Calculated properties

a free-standing (100) film of 6 cation layers cut from rutile (P42/mnm) TiO2, 2×2 cell, with 2 × (O added as a peroxide) on each face per 54 Å² cell by one-shot HSE06 on r2SCAN+rVV10 orbitals and geometries (remark: not checked against measurements; these methods wrongly put other TiO2 phases below rutile) => excess energy over bulk rutile (space group P42/mnm) and isolated O2 at 0 K 318.2 meV per cation